Calculated properties

r2SCAN gives Mg2Hg2ZnTe5 (#160) (R3m ordered phase, 0% dissimilar pairs) a length of lattice vector a of 4.558 Å, a cell length c of 55.76 Å, a theoretical density of 5.727 g/cm3 and a ⟨dNN⟩ of 2.768 Å.

r2SCAN gives NbPt3 (#139) (biaxially strained by -1.2% in the (001) plane) a length of lattice vector a of 3.893 Å, a cell length c of 8.181 Å, a theoretical density of 18.16 g/cm3, a ⟨dNN⟩ of 2.753 Å, a smallest first-neighbour distance of platinum of 2.753 Å and a distance from platinum to the furthest atom in its first coordination sphere of 2.824 Å.